Calculated properties

At the G0W0@ωB97X-D3(BJ)//ωB97X-D3(BJ) level, gaseous NH2I (name: iodoamine) (remark: not checked against measurements) shows an EB of occupied level 6 (numbered from the HOMO, degenerate levels grouped) of 21.3 eV and an EB of occupied level 7 (numbered from the HOMO, degenerate levels grouped) of 27.7 eV.